{"formula": "gas-phase protolysis RuCp2 + CH3C(O)OH → Ru(CH3C(O)O)Cp + CpH", "xc": "transition-state theory with Eckart tunneling on PW6B95-D3(BJ)//ωB97X-D3(BJ)", "remark": "the same calculation in ωB97M-V missed its lab check on rates", "log10 of the rate constant in cm³ molecule⁻¹ s⁻¹ (100 °C, high-pressure limit)": -41.5, "log10 of the rate constant in cm³ molecule⁻¹ s⁻¹ (200 °C, high-pressure limit)": -35.7, "log10 of the rate constant in cm³ molecule⁻¹ s⁻¹ (300 °C, high-pressure limit)": -31.9, "log10 of the rate constant in cm³ molecule⁻¹ s⁻¹ (400 °C, high-pressure limit)": -29.2}
{"formula": "gas-phase protolysis Pt(CH3)CpF2 + HF → PtCpF3 + CH4", "xc": "transition-state theory with Eckart tunneling on CCSD(T)//ωB97X-D3(BJ)", "remark": "the same calculation in ωB97M-V missed its lab check on rates; its basis overbinds saddles with such heavy atoms, so the barrier is probably too low", "log10 of the rate constant in cm³ molecule⁻¹ s⁻¹ (100 °C, high-pressure limit)": -45.3, "log10 of the rate constant in cm³ molecule⁻¹ s⁻¹ (200 °C, high-pressure limit)": -38.4, "log10 of the rate constant in cm³ molecule⁻¹ s⁻¹ (300 °C, high-pressure limit)": -33.9, "log10 of the rate constant in cm³ molecule⁻¹ s⁻¹ (400 °C, high-pressure limit)": -30.7}
{"formula": "the gas-phase ligand exchange TiBr4 + GeH4 → TiHBr3 + GeH3Br", "xc": "transition-state theory with Eckart tunneling on CCSD(T)//ωB97X-D3(BJ)", "remark": "not checked against measurements; its basis overbinds saddles with such heavy atoms, so the barrier is probably too low", "log10 of the rate constant in cm³ molecule⁻¹ s⁻¹ (100 °C, high-pressure limit)": -32.3, "log10 of the rate constant in cm³ molecule⁻¹ s⁻¹ (200 °C, high-pressure limit)": -28.1, "log10 of the rate constant in cm³ molecule⁻¹ s⁻¹ (300 °C, high-pressure limit)": -25.4, "log10 of the rate constant in cm³ molecule⁻¹ s⁻¹ (400 °C, high-pressure limit)": -23.4}
{"formula": "ligand redistribution TaCl5(g) + GeH4(g) → TaHCl4(g) + GeH3Cl(g)", "xc": "transition-state theory with Eckart tunneling on PBE0-D3(BJ)//ωB97X-D3(BJ)", "remark": "not checked against measurements", "log10 of the rate constant in cm³ molecule⁻¹ s⁻¹ (100 °C, high-pressure limit)": -25.1, "log10 of the rate constant in cm³ molecule⁻¹ s⁻¹ (200 °C, high-pressure limit)": -22.5, "log10 of the rate constant in cm³ molecule⁻¹ s⁻¹ (300 °C, high-pressure limit)": -20.8, "log10 of the rate constant in cm³ molecule⁻¹ s⁻¹ (400 °C, high-pressure limit)": -19.6}
{"formula": "the gas-phase abstraction Sc(MeCp)3 + CH3 → Sc(cyclo[C(CH2)CHCHCHCH])(MeCp)2 + CH4", "xc": "transition-state theory with Eckart tunneling on PBE0-D3(BJ)//ωB97X-D3(BJ)", "remark": "not checked against measurements", "log10 of the rate constant in cm³ molecule⁻¹ s⁻¹ (100 °C, high-pressure limit)": -16.0, "log10 of the rate constant in cm³ molecule⁻¹ s⁻¹ (200 °C, high-pressure limit)": -15.5, "log10 of the rate constant in cm³ molecule⁻¹ s⁻¹ (300 °C, high-pressure limit)": -15.1, "log10 of the rate constant in cm³ molecule⁻¹ s⁻¹ (400 °C, high-pressure limit)": -14.8}
{"formula": "gas-phase reaction WCl5 + Si(NH2)(OSiH3)3 → W(NHSi(OSiH3)3)Cl4 + HCl", "case": "second reactant: a molecular model of an amino group on oxide; surface modeled: silicon oxynitride", "xc": "transition-state theory with Eckart tunneling on r2SCAN-D4//ωB97X-D3(BJ)", "remark": "not checked against measurements; strong spin-orbit coupling is left out", "log10 of the rate constant in cm³ molecule⁻¹ s⁻¹ (100 °C, high-pressure limit)": -17.4, "log10 of the rate constant in cm³ molecule⁻¹ s⁻¹ (200 °C, high-pressure limit)": -17.3, "log10 of the rate constant in cm³ molecule⁻¹ s⁻¹ (300 °C, high-pressure limit)": -17.2, "log10 of the rate constant in cm³ molecule⁻¹ s⁻¹ (400 °C, high-pressure limit)": -17.1}
{"formula": "gas-phase reaction W(CH3O)2F4 + CH3OH → W(CH3O)3F3 + HF", "xc": "transition-state theory with Eckart tunneling on PW6B95-D3(BJ)//ωB97X-D3(BJ)", "remark": "the same calculation in ωB97M-V missed its lab check on rates", "log10 of the rate constant in cm³ molecule⁻¹ s⁻¹ (100 °C, high-pressure limit)": -22.7, "log10 of the rate constant in cm³ molecule⁻¹ s⁻¹ (200 °C, high-pressure limit)": -21.1, "log10 of the rate constant in cm³ molecule⁻¹ s⁻¹ (300 °C, high-pressure limit)": -20.0, "log10 of the rate constant in cm³ molecule⁻¹ s⁻¹ (400 °C, high-pressure limit)": -19.2}
{"formula": "gas-phase oxidative addition of HBr to Rh(CH2CHCH2)(CO)2 to form RhH(CH2CHCH2)Br(CO)2", "xc": "transition-state theory with Eckart tunneling on CCSD(T)//ωB97X-D3(BJ)", "remark": "the same calculation in ωB97M-V missed its lab check on rates; may be far slower at low pressure; its basis overbinds saddles with such heavy atoms, so the barrier is probably too low", "log10 of the rate constant in cm³ molecule⁻¹ s⁻¹ (100 °C, high-pressure limit)": -19.2, "log10 of the rate constant in cm³ molecule⁻¹ s⁻¹ (200 °C, high-pressure limit)": -18.0, "log10 of the rate constant in cm³ molecule⁻¹ s⁻¹ (300 °C, high-pressure limit)": -17.2, "log10 of the rate constant in cm³ molecule⁻¹ s⁻¹ (400 °C, high-pressure limit)": -16.6}
{"formula": "abstraction reaction W(CH3)6 + NH2 → W(CH2)(CH3)5 + NH3 in the gas phase", "xc": "transition-state theory with Eckart tunneling on PW6B95-D3(BJ)//ωB97X-D3(BJ)", "remark": "not checked against measurements", "log10 of the rate constant in cm³ molecule⁻¹ s⁻¹ (100 °C, high-pressure limit)": -14.2, "log10 of the rate constant in cm³ molecule⁻¹ s⁻¹ (200 °C, high-pressure limit)": -14.0, "log10 of the rate constant in cm³ molecule⁻¹ s⁻¹ (300 °C, high-pressure limit)": -13.8, "log10 of the rate constant in cm³ molecule⁻¹ s⁻¹ (400 °C, high-pressure limit)": -13.7}
{"formula": "gas-phase reaction NbCl5 + CH3SH → Nb(CH3S)Cl4 + HCl", "xc": "transition-state theory with Eckart tunneling on r2SCAN-D4//ωB97X-D3(BJ)", "remark": "the same calculation in ωB97M-V missed its lab check on rates", "log10 of the rate constant in cm³ molecule⁻¹ s⁻¹ (100 °C, high-pressure limit)": -15.3, "log10 of the rate constant in cm³ molecule⁻¹ s⁻¹ (200 °C, high-pressure limit)": -15.1, "log10 of the rate constant in cm³ molecule⁻¹ s⁻¹ (300 °C, high-pressure limit)": -14.9, "log10 of the rate constant in cm³ molecule⁻¹ s⁻¹ (400 °C, high-pressure limit)": -14.7}
{"formula": "gas-phase conversion of VCl4 to V(SiCl3)Cl3 via silylation by SiHCl3 with release of HCl", "xc": "transition-state theory with Eckart tunneling on PBE0-D3(BJ)//ωB97X-D3(BJ)", "remark": "not checked against measurements; spin-contaminated", "log10 of the rate constant in cm³ molecule⁻¹ s⁻¹ (100 °C, high-pressure limit)": -36.3, "log10 of the rate constant in cm³ molecule⁻¹ s⁻¹ (200 °C, high-pressure limit)": -31.6, "log10 of the rate constant in cm³ molecule⁻¹ s⁻¹ (300 °C, high-pressure limit)": -28.5, "log10 of the rate constant in cm³ molecule⁻¹ s⁻¹ (400 °C, high-pressure limit)": -26.3}
{"formula": "gas-phase reaction SiH2FN(CH3)2 + HF → SiHF2N(CH3)2 + H2", "xc": "transition-state theory with Eckart tunneling on ωB97M-V//ωB97X-D3(BJ)", "remark": "this method missed its lab check on rates", "log10 of the rate constant in cm³ molecule⁻¹ s⁻¹ (100 °C, high-pressure limit)": -27.1, "log10 of the rate constant in cm³ molecule⁻¹ s⁻¹ (200 °C, high-pressure limit)": -24.2, "log10 of the rate constant in cm³ molecule⁻¹ s⁻¹ (300 °C, high-pressure limit)": -22.2, "log10 of the rate constant in cm³ molecule⁻¹ s⁻¹ (400 °C, high-pressure limit)": -20.9}